First-principles data

crystal	symmetry	case	functional	result
CoGe2Ta	P4/nmm, No. 129	on the lattice of HfCoGe2	r2SCAN meta-GGA	C33 207.9 GPa; C44 92.76 GPa; Poisson's ratio from the Hill-averaged bulk and shear moduli 0.235; speed of sound (longitudinal, polycrystalline) 4.840 km s⁻¹; speed of sound (shear waves, polycrystal) 2.849 km s⁻¹; θ_D from the mean sound velocity 376.2 K
C4H6N6O3	C2/c, No. 15	-	r²SCANh	theoretical E_g 3.18 eV